## LaPtSbO6 (P312), (11-20) surface, 7.9 Å film
DFT-HSE06 results
average distance from each atom to its closest neighbor: 1.973 Å
z_max − z_min of the slab's atomic positions: 7.146 Å
shortest interatomic contact: 1.873 Å

## CaY2ZrAs4 (P2/m), neutral Ca-on-Zr antisite, 32-atom cell, from the pure elements
DFT (LDA) results
remark: doubtful: it includes the strain energy of another functional's geometry
formation enthalpy: 0.38 eV

## NaCu3Hg2Ge2S8 (C2)
DFT-PBEsol results
mixing energy relative to Na2HgGeS4 and Cu2HgGeS4 in the I-42m structure: 21.01 meV per atom

## Hf2B3 (Cmcm), (100) face, 5.2 Å film
HSEsol results
remark: doubtful: it includes the strain energy of another functional's geometry
surface energy: 3.95 J/m2

## InTi8 (I4/mmm)
DFT-PBEsol results
theoretical E_gap: 0.00 eV

## Zn2HgCdS4 (I-4), V_Hg (q = 0), 32-atom cell, from the pure elements
PET-OMat-S+D3(BJ) (machine-learned potential) results
formation enthalpy: 2.85 eV

## Ga4Ba (I4/mmm), Ca_Ba, 1 in 5
DFT-PBEsol results
electronic density of states near the Fermi level (within about 0.4 eV): 0.257 states/eV per atom

## MgInSnBi, (110) film, about 7 Å thick (on the ordered crystal's own axes), with Pb for the outermost In
DFT-r2SCAN results
WF: 3.93 eV

## Ga6In2P7As (R3m), Hg_Ga (site 6 of 6), 1 in 18
DFT-HSE06 results
theoretical largest energy gap near the Fermi level: 1.569 eV
theoretical highest occupied to lowest unoccupied eigenvalue gap: 0.000 eV

## Pd3As (P1), Pb substituting for As, 1 in 8
DFT-r2SCAN results
substitution energy E_sub: 0.96 eV

## VIn15 (Immm), close pair
PBEsol+DMFT results
maximum dynamically screened moment of a d shell in the paramagnetic state: 3.304 Bohr magnetons
largest equal-time local magnetic moment of any d shell: 3.512 Bohr magnetons

## In2Se3S2 (Cm)
rev-vdW-DF2 results
remark: doubtful: the cell and its end members may not have kept one structure
mixing energy relative to In2Se5 and In2S5 in the C2/m structure: 24.10 meV per atom

## Pt4Hf3Si4 (C2/m), Ni_Si (next to 3 Hf and 6 Pt), 1 in 12
DFT-HSE06 results
substitution energy E_sub: 1.63 eV

## BiCaKI6 (P312), (11-20) face, 3.9 Å film
DFT-HSE06 results
theoretical E_gap: 2.91 eV

## SrFeRhAs2 (I-4m2), (100) surface, 4.0 Å film
r2SCAN+rVV10 results
remark: doubtful: it includes the strain energy of another functional's geometry
surface energy: 1.02 J/m2

## Rh2NiInB (P4/mmm)
DFT-r2SCAN results
unit cell dimension a: 4.109 Å
c lattice constant: 3.887 Å
crystallographic density D_x: 9.873 g/cm³
average distance from each atom to its closest neighbor: 2.165 Å
average nearest-neighbor distance around B (CN = 6): 2.017 Å

## Sn2Ru (I4/mcm), (100) face, 12.7 Å film
DFT-PBEsol results
electronic density of states near the Fermi level (within about 0.2 eV): 0.749 states/eV per atom

## Fe3Mn (P63/mmc), Cr_Fe, 1 in 18
AM05 results
remark: doubtful: the cells may be in different spin or electronic states, so their differences needn't come from the stated change
electronic density of states near the Fermi level (within about 0.4 eV): 1.166 states/eV per atom
spin polarization ratio near the Fermi energy: -3.25 %
total magnetic moment per cell: 1.217 Bohr magnetons
largest single-site spin moment (m_max): 0.455 Bohr magnetons

## Bi2Sb4Se3Te6 (Cm), two-dimensional (2D) nanosheet, 1 layer
r2SCAN+D3(BJ) results
remark: doubtful
conduction band minimum below the vacuum level: 4.35 eV

## Al7Ru4Sb (P-1), close pair
DFT-r2SCAN results
remark: doubtful: the cells may differ in a second way, such as a distortion that only some of them made, so their differences needn't come from the stated change
E(pair) − E(isolated defects): -0.282 eV

## CoUBa2O6 (Fm-3m)
DFT-HSE06 results
largest single-site spin moment (m_max): 2.641 Bohr magnetons

## ZnCd3Se3Te (Cm), (010) face, 8.6 Å film
PET-OMat-S (machine-learned potential) results
surface energy: 0.18 J/m2

## Ta10Ge5Si (F222), W substituting for Ta (4-fold site), 1 in 20
DFT-r2SCAN results
unit cell dimension a: 9.310 Å
unit-cell parameter b: 9.316 Å
c lattice constant: 12.05 Å
mean dopant-site bond length (CN = 4): 2.540 Å
relative change in mean atomic volume: -0.404 %

## AlAgCo2 (P-6m2), (11-20) face, 4.0 Å film
DFT-HSE06 results
theoretical E_gap: 0.00 eV

## Cu4Ni4Sr3 (I-42m)
DFT-HSE06 results
electronic density of states near the Fermi level (within about 0.4 eV): 0.244 states/eV per atom

## niobium(III) oxide (Nb2O3) (C2/c), (001) face, 9.2 Å film
r2SCAN+D3(BJ)-ATM results
remark: doubtful: it includes the strain energy of another functional's geometry
surface energy: 2.11 J/m2

## nickel oxide (NiO) (R-3m)
DFT-PBEsol results
unit cell dimension a: 2.923 Å
c lattice constant: 7.088 Å
measured: a = 4.18 Å (NaCl type, rhombohedrally distorted)

## Co6Pd (P-3m1)
MACE-MPA-0 (machine-learned potential) results
shear modulus (VRH average): 88.34 GPa
Hill-averaged Young's modulus: 229.8 GPa
elastic stiffness constant C11: 324.1 GPa
elastic stiffness constant C12: 148.4 GPa
elastic stiffness constant C13: 104.3 GPa
elastic stiffness constant C33: 366.6 GPa

## PbAgCs2Cl6 (I4/m)
DFT-r2SCAN results
electronic density of states near the Fermi level (within about 0.4 eV): 0.148 states/eV per atom

## LuB2C (Pbam), V_Lu (q = 0), 32-atom cell
DFT-r2SCAN results
average nearest-neighbor outward relaxation at the defect site: 0.029 Å
largest displacement of a host atom: 0.127 Å

## Na2KP (Pmmn), (010) face, 6.4 Å film
PET-OMat-S (machine-learned potential) results
surface energy: 0.27 J/m2

## RuYb2H6 (Fm-3m), V_Yb (q = 0), 36-atom cell, from the pure elements
LAK results
remark: doubtful: it includes the strain energy of another functional's geometry
formation enthalpy: 7.05 eV